compound; space group; system; method; remark; result
amorphous ternary oxide containing indium and gallium in a mole ratio of 3 to 1; -; In atom (bonded to 6 O at 2.15 to 2.33 Å), pristine structure from quench run 1; r2SCAN; "such values missed their lab check, which had only other elements; a learned potential made the glass"; "C_Q(¹¹⁵In) 153 MHz; η (EFG) 0.29"
GaN; P63mc; recoiling Ga atom, wurtzite structure, bonded to 4 N, 192-atom cell at 0 K, kicked about 3° off the line of one of its bonds, away from that neighbour, 67° from pointing at a bonded neighbour, 72° from the c axis, on a line that passes 1.3 Å from the Ga atom 4.3 Å ahead; r²SCAN molecular dynamics; -; "largest single-atom E_kin excluding the struck atom, following a recoil of 11.9 eV 2.9 eV; largest single-atom E_kin excluding the struck atom, following a recoil of 14.3 eV 3.0 eV; largest single-atom E_kin excluding the struck atom, following a recoil of 17.2 eV 2.2 eV; largest single-atom E_kin excluding the struck atom, following a recoil of 20.6 eV 3.9 eV; largest single-atom E_kin excluding the struck atom, following a recoil of 22.6 eV 2.6 eV; largest single-atom E_kin excluding the struck atom, following a recoil of 24.8 eV 3.5 eV"
transition state for gas-phase abstraction from WCl6 by atomic hydrogen to give WCl5 and HCl; -; on the doublet potential energy surface; ωB97X-D3(BJ); -; "interatomic distance R(W-Cl) of the cleaving bond 2.28 Å; order of the breaking tungsten-chlorine bond from Mayer analysis 1.13; length of the developing hydrogen–chlorine bond 2.39 Å; Mayer bond index for the forming H-Cl bond 0.05"
OH⁻ attack on a Sn(OH)3-OSn(OH)3 cluster representing SnO2 with Sn–O bond rupture in aqueous medium; -; reactants plus 6 explicit H2O, etchant conc. 1 M, hydrolysis route; ωB97M-V/SMD//B3LYP-D4; "this method missed its lab check; includes the metal's uptake of water; the metal may hold too few waters; forms with a further bridge, which can be much lower, were left out"; "Gibbs free energy of association of the separated reactants into the reactant complex at 25 °C -166.4 kJ mol⁻¹; relative Gibbs energy of the post-reaction complex (25 °C, separated reactants as zero) -129.6 kJ mol⁻¹"
hexagonal lanthanum oxide; -; La-site Y (YLa), overall spin moment 0 μB when the defect charge is 0, 1 μB when it is -1; HSE06; "the host also self-traps holes; such values missed their lab check"; PL FWHM (0 K, hole capture, initial charge -1) 0.46 eV
one Ta adatom on H-terminated Ru(0001) with H in every fcc hollow; -; not restricted to non-reactive adsorption; PBEsol; "the same calculation in r2SCAN+rVV10 missed its lab check; it reacts with the surface, and a lower structure may well be missing"; adatom binding energy E_b, free-atom reference (positive = bound) 7.16 eV
(110) facet of CoSi2, Co/Si-terminated, with adsorbed NO; -; slab cell with a surface area of 1.21 nm²; rev-vdW-DF2; -; "eΦ at an adsorbate coverage of 6.6 per nm² 5.26 eV; average Bader charge per adsorbate at a coverage of 6.6 nm⁻² -0.53 e; eΦ at an adsorbate coverage of 8.2 per nm² 5.63 eV; average Bader charge per adsorbate at a coverage of 8.2 nm⁻² -0.67 e; eΦ at an adsorbate coverage of 9.9 per nm² 5.90 eV; average Bader charge per adsorbate at a coverage of 9.9 nm⁻² -0.76 e"
gas-phase reaction ZnCpCl → ZnCp + Cl; -; -; a collision-limit estimate on CCSD(T)//PBE0-D3(BJ); not checked against measurements; "upper bound on log10(k∞/s⁻¹) at 200 °C -30.4; upper bound on log10(k∞/s⁻¹) at 300 °C -22.1; upper bound on log10(k∞/s⁻¹) at 400 °C -16.3"